Calculated properties

We ran CCSD(T)//ωB97X-D3(BJ) on gaseous GeCl3(OMe) (name: trichloro(methoxy)germane) (remark: not checked against measurements) and found that its vertical ionisation energy (VIE) is 11.30 eV, its adiabatic IE is 10.47 eV, its electron affinity at the fixed neutral geometry is 0.09 eV, its adiabatic electron affinity (AEA) is 1.46 eV and its anion VDE is 3.23 eV.
We ran r2SCAN on HSE06 geometries on Mg_Hf in polar orthorhombic HfO₂ [Pca2₁] (charge -1, spin 1/2, about C1 symmetry, nucleus: Hf with 7 O at 2.02 to 2.26 Å, 2.26 Å from the atom with the most spin) (remark: this charge is never the stable one; the electron may be partly the host's own) and found that its Voronoi spin population of the atom is -0.012 electrons.
We ran r²SCAN on Zn-doped AlSb (F-43m, 6.25% of Al sites substituted, 1.1×10²¹ cm⁻³) (periodic array of neutral dopants, at the undoped r2SCAN+rVV10 lattice, no spin-orbit coupling) (remark: not checked against measurements) and found that its ΔE_VBM (doped minus undoped, host cores aligned) is 0.145 eV, its unfolded weight at the valence band edge Ev is 95 %, its proportion of the VBM wavefunction residing on Zn is 2.5 %, its CBM shift upon doping, with host-core alignment is 0.099 eV, its retained spectral weight at the conduction band minimum (CBM) is 99 % and its Zn contribution to the conduction band minimum is 2.0 %.
When OH⁻-induced Si–C bond scission in Si(CH₃)(OH)₂–CH₃ (low-k OSG cluster model) in aqueous solution (3 further explicit waters, etchant at 1 mol/L, associative path) is calculated with ωB97M-V/SMD//B3LYP-D4 (remark: this method missed its lab check), the free energy of the pre-reaction complex with respect to the isolated reactants at 25 °C is -0.1 kJ/mol, the Gibbs free energy of the first transition state (Si-O bond formation) relative to the separated reactants at 25 °C is 64.5 kJ/mol, the ΔG(INT) vs. separated reactants (adduct, 25 °C) is 54.6 kJ/mol, the G(TS2) − ΣG(isolated reactants) for Si–C bond breaking with H transfer at 25 °C is 132.7 kJ/mol and the Gibbs energy ΔG of the post-reactive complex relative to the reactants at infinite separation (25 °C) is -95.7 kJ/mol.
When the band of the rock of CH3 bonded to N (mixed with the rock of CH3 bonded to C; rock of CH2 bonded to C and N; the higher in wavenumber of 2 such; one mode per cell) at the reacting site after the step (O)2Hf(NEtMe)2* + H2O → (O)2Hf(NEtMe)(OH)* + HNEtMe (earlier: Hf(NEtMe)4 binds at O-H and loses NEtMe as HNEtMe, then the grafted group loses NEtMe as HNEtMe to another O-H) on a-SiO₂ (4.1 OH/nm²) (1.5 nm² cell) is calculated with rev-vdW-DF2 (remark: not checked against measurements; one small patch, and a learned potential made the glass; the product may have lower forms), the IR intensity per cell with the field normal to the surface is 0.2 km/mol.
When a Zr atom (bonded to 4 N, and to 2 O of the surface) of intact adsorbed Zr(NEtMe)4 on hydroxylated monoclinic ZrO2(-111), with 4.5 bridging OH per nm² (coverage 0.75 per nm²) is calculated with HSE06 ΔSCF on r2SCAN+rVV10 geometries (remark: its lab check passed, but had no case like this; a bond of the surface opens; less sure for a transition metal in a compound), the Zr 3d5/2 BE shift from the substrate signal is -0.38 eV.
When the reaction SiH(CH3)3* → SiH(CH3)2* + CH3* on Ir(111) precovered with 1.9 hfac per nm² (1.61 nm² cell, hfac: hexafluoroacetylacetonate) is calculated with harmonic transition-state theory on rev-vdW-DF2 (remark: this method missed its lab check on clean surfaces' barriers; the barrier may be too high, as the path starts above the reactants' lowest state; may be too fast, as any rise to the separated fragments isn't counted; further bonds break past the saddle), the log10 of the forward rate constant in s⁻¹ at 200 °C is -5.4, the log10 of the forward rate constant in s⁻¹ at 300 °C is -1.9, the log10 of the forward rate constant in s⁻¹ at 400 °C is 0.5 and the log10(reaction probability per collision from the gas) at 300 °C, site blocking by the layer ignored is -14.5.
We ran GGA-PBEsol on a single Rh adatom at an A step (with a square microfacet) of Pt(111) (remark: functionals disagree on its spin) and found that its adatom energy at the step bottom relative to the terrace is -1.251 eV.
When a vacancy of O in rutile GeO2 [P42/mnm] (net spin 0 μB at charge +2 and 1 μB at charge +1) is calculated with HSE (remark: one charge is never the lowest (negative U)), the ΔQ (+2/+1) is 2.31 amu^½ Å and the largest atomic displacement between the +2 and +1 charge states is 0.21 Å.
We ran RPBE on Au diffusion along the coincidence interface of Cu(111) with N-terminated WC-type TaN(0001) (matched at 4:3 surface cells, rotated by 30°, TaN strained by -0.6% and -0.6%) (remark: the same calculation in r2SCAN missed its lab check; an idealized interface) and found that its segregation energy relative to the most stable site in bulk Cu (negative = favourable) is -0.06 eV.
When Al_La in bixbyite La₂O₃ (on the 24d site with 6 O neighbours at a mean 2.45 Å) is calculated with DD-RSH-CAM (remark: a further charge may be stable), the lower limit of the stable charge states is -2 e.
We ran RPBE on r2SCAN geometries on solute Si atoms in Rh-Al compound RhAl [Pm3̄m] (rich limits set by the pure elements or spontaneous vacancies, ignoring other compounds) (remark: the same calculation in r2SCAN missed its lab check; this route is in doubt) and found that its equilibrium activation energy Q for diffusion via Rh vacancies in the Rh-rich limit, measured from its lowest-energy site is 8.15 eV and its equilibrium activation energy for diffusion by the Rh vacancy mechanism, relative to its most stable site (Al-rich limit) is 3.39 eV.